Simulation summary

At the HISS level, lead on the indium site in Cu9In2Ti (#166) (1 out of 8) shows an electronic density of states near the Fermi level (within about 0.4 eV) of 0.335 states/eV per atom. At the DFT-HSE06 level, tin on the gallium site in GaRu2W (#123) (1 out of 8) shows an electronic density of states near the Fermi level (within about 0.4 eV) of 0.457 states/eV per atom. According to DFT (LDA), zinc on the gold site (site 6 of 7) in Au13Cu2 (#2) (1 out of 26) has an electronic density of states near the Fermi level (within about 0.4 eV) of 0.279 states/eV per atom. According to DFT-r2SCAN, Sc substituting for Ti in TiAu2 (I4/mmm) (1 in 9) has an electronic density of states near the Fermi level (within about 0.4 eV) of 0.491 states/eV per atom, a spin polarization around the Fermi energy of 39.15 %, a net μ_spin per cell of 4.17 μ_B and a largest atomic spin magnetic moment of 0.519 μ_B. According to DFT-PBEsol, lead on the aluminum site (next to 6 Al, 3 Co, 2 Ni and 3 Ru) in Al3CoNiRu (#156) (1 out of 18) has an electronic density of states near the Fermi level (within about 0.4 eV) of 0.489 states/eV per atom. According to DFT-HSE06, a neutral missing magnesium atom in CMgTi2 (#194) (32-site supercell) has an electronic density of states near the Fermi level (within about 0.4 eV) of 0.485 states/eV per atom. At the DFT-PBEsol level, a neutral hydrogen interstitial defect in CoSe2Zr6 (#157) (27-site supercell) shows an electronic density of states near the Fermi level (within about 0.4 eV) of 0.706 states/eV per atom. At the DFT (LDA) level, vanadium on the ruthenium site in Al3Ru2 (#139) (1 out of 10) shows an electronic density of states near the Fermi level (within about 0.4 eV) of 0.360 states/eV per atom, a spin polarization around the Fermi energy of 5.16 %, a net μ_spin per cell of 0.927 μ_B and a largest atomic spin magnetic moment of 0.742 μ_B. At the DFT-PBEsol level, lanthanum on the uranium site in UAs (uranium monoarsenide) (#225) (1 out of 16) shows an electronic density of states near the Fermi level (within about 0.4 eV) of 2.770 states/eV per atom, a spin polarization around the Fermi energy of 72.43 % and a largest atomic spin magnetic moment of 1.905 μ_B. According to HISS+SOC, LaSi4Y3 (#38) has an electronic density of states near the Fermi level (within about 0.4 eV) of 0.473 states/eV per atom and an energy relative to the composition-weighted average of LaSi and YSi in their Cmcm forms of 35.76 meV atom⁻¹. At the r²SCAN+rVV10+SOC level, MnP-type platinum monosilicide shows an electronic density of states near the Fermi level (within about 0.4 eV) of 0.239 states/eV per atom. According to SG4, a neutral In vacancy (site 2 of 2) in In3BiTe4 (I4/mmm) (32-atom cell) has an electronic density of states near the Fermi level (within about 0.4 eV) of 0.427 states/eV per atom. According to TM, a neutral zirconium antisite on the nickel site (site 3 of 4) in Ni9TiZr2 (#123) (48-site supercell) (remark: doubtful: the average over energy may be far from the value at the Fermi level itself, and can even change the other way) has an electronic density of states near the Fermi level (within about 0.4 eV) of 0.344 states/eV per atom. According to DFT-HSE06, Ge5Ni5Pt3Si3 (#8) has an electronic density of states near the Fermi level (within about 0.4 eV) of 0.244 states/eV per atom. According to WC, a rhodium substitutional in bcc gold (1 out of 32) has an electronic density of states near the Fermi level (within about 0.4 eV) of 0.356 states/eV per atom. At the DFT-r2SCAN level, NSc2TiZn (#123) shows an electronic density of states near the Fermi level (within about 0.4 eV) of 0.507 states/eV per atom. At the DFT (LDA) level, a neutral Cr vacancy in Mo5Cr4 (I4/mmm) (27-atom cell) (remark: doubtful) shows an electronic density of states near the Fermi level (within about 0.4 eV) of 0.850 states/eV per atom. According to HISS, a neutral missing titanium atom (15-fold site) in GeNTi3 (#63) (30-site supercell) has an electronic density of states near the Fermi level (within about 0.4 eV) of 0.417 states/eV per atom. According to r²SCAN+D3(BJ), arsenic on the selenium site (site 5 of 6) in S2Se6TaW3 (#6) (1 out of 12) has an electronic density of states near the Fermi level (within about 0.4 eV) of 0.380 states/eV per atom. At the HSEsol level, a neutral missing gallium atom (4-fold site) in Ga4IrRu2Sr (#166) (32-site supercell) shows an electronic density of states near the Fermi level (within about 0.4 eV) of 0.418 states/eV per atom. According to DFT-HSE06, sodium on the silicon site (6-fold site) in Pt2Si3 (#194) (1 out of 18) has an electronic density of states near the Fermi level (within about 0.4 eV) of 0.247 states/eV per atom. According to DFT-r2SCAN, Ag3Al4Cu2 (#42) has an electronic density of states near the Fermi level (within about 0.4 eV) of 0.278 states/eV per atom and an energy relative to the composition-weighted average of Cu5Al4 and Ag5Al4 in their I4/mmm forms of 48.14 meV atom⁻¹. According to DFT-PBEsol, zinc on the magnesium site in Mg3Sr4 (#65) (1 out of 12) has an electronic density of states near the Fermi level (within about 0.4 eV) of 1.068 states/eV per atom. At the DFT-HSE06 level, nickel on the copper site in CuInMgPt (#216) (1 out of 8) shows an electronic density of states near the Fermi level (within about 0.4 eV) of 0.272 states/eV per atom.